{"compound": "Pt₆TiY", "space_group": "P4/mmm", "method": "GGA-PBEsol", "elastic stiffness constant C33 [GPa]": 322.9, "elastic stiffness constant C44 [GPa]": 120.6, "polycrystalline Poisson's ratio ν (Hill average)": 0.309, "longitudinal wave speed cL in a polycrystal [km/s]": 4.564, "polycrystalline shear wave velocity [km/s]": 2.399, "Debye temperature from elastic constants [K]": 318.4}
{"compound": "CaCdHP", "space_group": "P6₃mc", "method": "GGA-PBEsol", "electron band mass [mₑ]": 0.44}
{"compound": "Cu₆F₈Sr", "space_group": "R3̄", "system": "+2.25% biaxial strain in the (0001) plane", "method": "GGA-PBEsol", "energy difference ΔE with respect to the unstrained lattice [meV atom⁻¹]": 2.113, "mean in-plane stress (negative in compression) [GPa]": 1.495}
{"compound": "Mg3HgAg2", "space_group": "P4/mmm", "method": "LDA", "remark": "doubtful: it includes the strain energy of another functional's geometry", "formation energy from the elements [eV atom⁻¹]": -0.28}
{"compound": "Al₂As₄NSb₅", "space_group": "Pm", "method": "HSE", "density of states N(E) averaged over approximately EF ± 0.4 eV [states/eV per atom]": 0.196}
{"compound": "BaNPt", "space_group": "P4₂/mmc", "method": "r²SCAN", "lattice constant a [Å]": 3.862, "lattice parameter c [Å]": 8.434, "ρ [g cm⁻³]": 9.148, "average nearest-neighbor distance [Å]": 2.240}
{"compound": "As₅B₆Sb", "space_group": "Cm", "system": "-2% biaxial strain in the (001) plane", "method": "GFN1-xTB (tight binding)", "mean atomic volume [Å3/atom]": 13.2}
{"compound": "CdSe", "space_group": "R-3m", "method": "LDA", "directionally averaged hole effective mass (harmonic mean) [mₑ]": 0.571, "measured": "CdSe (P63mc): hole mass 0.6 m_e"}
{"compound": "Hf₂S₄Se₂Ti", "space_group": "Cm", "system": "+1% biaxial strain in the (001) plane", "method": "HSE06+D3", "calculated direct band gap [eV]": 1.215, "energy difference ΔE with respect to the unstrained lattice [meV atom⁻¹]": 1.955, "mean in-plane stress (negative in compression) [GPa]": 1.560}
{"compound": "TiVO4", "space_group": "Cmmm", "method": "GGA-PBEsol", "magnetic moment per atom [μB per atom]": 0.17}
{"compound": "cubic caesium manganese chloride", "method": "PBE0", "magnetic moment per atom [μB per atom]": 0.00}
{"compound": "CGaNi₃", "space_group": "Pm3̄m", "method": "MACE-MPA-0 (machine-learned potential)", "longitudinal wave speed cL in a polycrystal [km/s]": 5.470, "polycrystalline shear wave velocity [km/s]": 2.566, "Debye temperature from elastic constants [K]": 389.1}